MgBeTe$_2$ [P$\bar{4}$m2]; r2SCAN+rVV10; V$_{zz}$(Mg) -0.88 ×10²¹ V/m²; EFG asymmetry parameter η at the Mg site 0.00; Mg quadrupolar coupling constant C$_Q$ (absolute value) 4.25 MHz; max. NQR freq. (Mg) 1.27 MHz; V$_{zz}$(Be) 0.084 ×10²¹ V/m²; EFG asymmetry parameter η at the Be site 0.00